Calculations on orthorhombic La4MgFe [Immm, #71] with r2SCAN yield a resistivity times mean free path along worst axis of 35.9 ×10⁻¹⁶ Ω m² and a spin polarisation of current of 11 %.
With r2SCAN, we obtain for Ti2RhPd5 [Pbam] a resistivity times mean free path along worst axis of 21.2 ×10⁻¹⁶ Ω m².